DFT results

Formula, System, Theory, Result
intermediate formed when GaF3 undergoes gas-phase ligand exchange with AlCl3 to yield GaClF2 and AlCl2F, "singlet state, old and new bonds both present", ωB97X-D3(BJ), "entropy minus the summed entropies of the isolated reactants, all at 1 bar and 298 K -155.7 J/(mol K); Hirshfeld group charge Q of the atoms originating from the first reactant -0.06 e"
reactant complex of the gas-phase oxygen transfer Ru(C6H6) + N2O → RuO(C6H6) + N2, triplet spin state, ωB97X-D3(BJ) (ωB97X-V for some structures), "entropy minus the summed entropies of the isolated reactants, all at 1 bar and 298 K -138.7 J/(mol K)"
the reactant complex of the gas-phase oxidative addition Ir(acac) + HI → IrH(acac)I, singlet; acac: acetylacetonate, ωB97X-D3(BJ), "entropy minus the summed entropies of the isolated reactants, all at 1 bar and 298 K -131.1 J/(mol K); Hirshfeld group charge Q of the atoms originating from the first reactant -0.18 e"
reactant complex of the gas-phase oxidative addition Ru(Me-amd)2(CO) + NH3 → RuH(Me-amd)2(NH2)(CO), "singlet; Me-amd: N,N'-dimethylacetamidinate", ωB97X-D3(BJ), "entropy minus the summed entropies of the isolated reactants, all at 1 bar and 298 K -154.9 J/(mol K); Hirshfeld group charge Q of the atoms originating from the first reactant -0.21 e"